Formula  Symmetry  Method  Formation energy [eV/atom]
HfV3N4  P4/mmm  DFT (PBEsol)  -1.27
NbVCN  P3m1, No. 156  DFT (PBEsol)  -0.73